Calculated properties

Task: estimate the r2SCAN result for the point defect V$_\text{N}^{0}$ in Zr$_{4}$YN$_{6}$ in Cmcm.
Answer: total magnetic moment change ΔM upon vacancy formation 0.00 μ_B